Simulation summary

Compound; Space group; System; Method; Calculated band gap [eV]
Zr2RuZn; P4/mmm; (110) surface, 9.2 Å film; HSE06 hybrid DFT; 0.0
ZrTeS4; C2/m; isolated sheet, 2-layer stack; HSE06+D3; 1.7
(11-20)-oriented Ga3N2P surface; P3m1; 8.5 Å slab; HSE12; 1.6
(110)-oriented Mn2NbHf surface; P4/mmm; 8.7 Å slab; HSE06 hybrid DFT; 0.0
(001)-oriented MgCaGe surface; Pnma; 4.1 Å slab; HSE06 hybrid DFT; 0.7
PtRh; R-3m; -; PBEsol+DMFT; 0.0
(001)-oriented Ni4CaGe6 surface; I-42m; 8.7 Å slab; HSE06 hybrid DFT; 0.0
InK3Br4; I4/mmm; -; HSE06 hybrid DFT; 3.2
MgPd8; I4/mmm; (100) surface, 8.3 Å film; r2SCAN+SOC; 0.0
(010)-oriented Nb2HfP surface; Cmcm; 9.8 Å slab; r2SCAN+SOC; 0.0
Li2SnO3; Cmc21; (100) surface, 5.0 Å film; HSE06@PBE; 4.1
CrPd3; Pm-3m; -; HSE06 hybrid DFT; 0.0